Calculated properties

1. VAlC2 (vanadium aluminum carbide) (No. 156): DFT (r2SCAN) phonon-limited basal-plane resistivity at room temperature 37.52 μΩ·cm, c-axis electron-phonon resistivity at room temperature 34.88 μΩ·cm, electron-phonon coupling parameter 0.405, electronic mean free path at room temperature 6.275 nm
2. RbK4CuO2S (No. 123): DFT (r2SCAN) volume per atom 27.1 A^3/atom
3. TaNbTe2 (P-62m): OFR2 ΔE_f -0.03 eV atom⁻¹
4. Rb2K3AgO2Te (Pmm2), +3% biaxial strain in the (100) plane: DFT (r2SCAN) volume per atom 33.0 A^3/atom